Simulation summary

formula; system; theory; remark; Fermi level above the amorphous SiO2 VBM at which charge states -1 and -2 have equal formation energy [eV]; trap level (-1/-2) below EC of a-SiO2 [eV]
interstitial O near the interface of orthorhombic Hf0.5Zr0.5O2(100) on amorphous SiO2; 0.2 Å into the orthorhombic Hf0.5Zr0.5O2 from interface 1, bonded to 1 Hf + 2 Zr at charge +1, bonded to 1 Hf + 2 Zr at charge -2; hybrid DFT (HSE06); "one site in one model; a metastable level; the defect moves or rebonds away from this site; this method missed its lab check"; 1.81; 5.67